First-principles data

We ran harmonic transition-state theory on RPBE//rev-vdW-DF2 on MoOCl2* → MoOCl* + Cl* on Mo(110) and found that its log10(kf/s⁻¹) at 200 °C is 12.5, its log10(kf/s⁻¹) at 300 °C is 12.5, its log10(kf/s⁻¹) at 400 °C is 12.5 and its log10(k_rev/s⁻¹) at 300 °C, per site at unit coverages is 7.3.
When the decomposition step of surface-bound cyclic C(CH2CH3)CH2CH2CH2CH2CH2 to cyclic C(CH2CH3)CH2CH2CH2CH2CH plus adsorbed H on Ru(10-15) is calculated with harmonic transition-state theory on RPBE//rev-vdW-DF2, the log10(kf/s⁻¹) at 200 °C is 12.3, the log10(kf/s⁻¹) at 300 °C is 12.5, the log10(kf/s⁻¹) at 400 °C is 12.6 and the log10(k_rev/s⁻¹) at 300 °C, per site at unit coverages is 5.3.